DFT results

| compound | space group | system | functional | remark | result |
|---|---|---|---|---|---|
| Cd2 Mn1 S3 | P63mc, No. 186 | - | r²SCAN | not the ground state | calculated band gap 1.07 eV |
| Au5 Pd1 | Cmmm, No. 65 | - | HISS | - | density of states within about 0.2 eV of the Fermi level 0.215 states/eV per atom |
| Li1 Lu1 Ni1 Sn1 | F-43m, No. 216 | (001) biaxial strain, ε = +2% | LDA | - | volume 16.0 Å³ per atom |
| Hf2 S6 Ti1 | P-3m1, No. 164 | (0001) biaxial strain, ε = -2% | r2SCAN+D3(BJ) | - | lowest optical phonon at the zone centre (negative if imaginary) 21.16 cm⁻¹ |
| Ga2 Ni1 Y1 | R-3m, No. 166 | - | PET-OMat-S (machine-learned potential) | - | formation energy -0.58 eV per atom |
| Au1 Ca2 | Cmce, No. 64 | - | HISS | without LO-TO splitting | highest zone-center phonon frequency 175 cm⁻¹ |
| antiperovskite Sr3PbO | Pm-3m, No. 221 | - | r²SCAN | - | lowest optical phonon at the zone centre (negative if imaginary) 67.17 cm⁻¹ |
| N6 Ti2 W3 Zr1 | P4/mmm, No. 123 | at the lattice parameters of Hf3ZrTi2N6 | r²SCAN | - | mean distance to the nearest neighbour 2.156 Å; mean distance from the W site to its 6 nearest neighbours 2.234 Å |
| Cs1 Li1 S1 | P63/mmc, No. 194 | - | GGA-PBEsol | - | volume 26.8 Å³ per atom |
| Al2 As3 Ga1 | Immm, No. 71 | - | r²SCAN | - | bulk modulus 86 GPa |
| S2 Se1 Sr3 | P-3m1, No. 164 | - | LDA | - | calculated band gap 2.11 eV |
| L21 MnCo2Sn | - | (001) biaxial strain, ε = +3% | PBEsol+DMFT | - | largest lasting moment of a d shell in the paramagnet 3.588 μB; largest instantaneous moment of a d shell 3.732 μB |
| Co2MnNiB2 | Fmm2 | - | AM05 | - | density of states within about 0.4 eV of the Fermi level 0.855 states/eV per atom; spin polarisation near the Fermi level -33.34 %; largest spin moment on one atom 2.614 μB |
| ordered CuBS0.5Se1.5 | C2, No. 5 | - | WC | - | mean electron effective mass 0.43 electron masses |
| C3Si2 | Imm2 | - | HSE | - | calculated band gap 0.00 eV |
| Nb1 Ti1 Zn4 | F-43m, No. 216 | - | HSE12 | - | volume 14.9 Å³ per atom |
| ordered PtS0.5Se1.25Te0.25 | P3m1, No. 156 | (0001) biaxial strain, ε = +1% | r2SCAN+rVV10 | - | density of states within about 0.4 eV of the Fermi level 0.260 states/eV per atom |
| hafnium indium carbide MAX phase | - | - | GGA-PBEsol | without LO-TO splitting | highest zone-center phonon frequency 615 cm⁻¹ |
| Sr5Bi2O2 | P4/mmm | - | optB86b-vdW | - | formation energy -1.85 eV per atom |
| Ba2 Br1 Sb1 | P4/mmm, No. 123 | - | MACE-MPA-0 (machine-learned potential) | - | formation energy -1.54 eV per atom |
| TaW5 | Cmmm | at 1.5 GPa | HSE | - | lowest optical phonon at the zone centre (negative if imaginary) 157.6 cm⁻¹ |
| C6 Hf4 Nb1 V1 | C2/m, No. 12 | - | HSE | without LO-TO splitting | highest zone-center phonon frequency 737 cm⁻¹ |
| Ba2IrNiO6 | Fm-3m | +2% biaxial strain in the (001) plane | HSE | - | volume 13.3 Å³ per atom |
| Ca2 Fe1 O3 | P-3m1, No. 164 | - | PBEsol+U | - | largest spin moment on one atom 3.698 μB |